Computed values

At the DD-PBE0 on HSE06 geometries level, Be on Si's site next to Be on Si's site in 4H-SiC (P63mc) (4H polytype, charge -1, spin 1/2, on the hexagonal site of Si and the hexagonal site of Si, about C1 symmetry) shows a total spin population on the Be atoms of 0.06 electrons, a total spin population on the C atoms of 0.89 electrons and a total spin population on the Si atoms of 0.05 electrons.